DFT results

| formula | symmetry | case | functional | result |
|---|---|---|---|---|
| Au8Ga3Sn2 | C2/m | (100) surface, 6.7 Å film | GGA-PBEsol | calculated VBM–CBM gap 0.00 eV |
| La2Cr2C3 | C2/m | Cu at the Cr position (Cu_Cr), 1 in 8 | HISS | N(E) within ~0.4 eV of EF 0.361 states/eV per atom |